Calculated properties

Within r²SCAN, Fe solute atom at the [1$\bar{1}$0]-axis Σ3 symmetric tilt CSL boundary on the (111) plane of bcc Mo (most stable interstitial site, one solute atom per 0.69 nm²) (remark: this method missed its lab check) is found to have a segregation energy ΔE$_{seg}$ from a bulk Mo substitutional site (negative if bound) of -0.44 eV.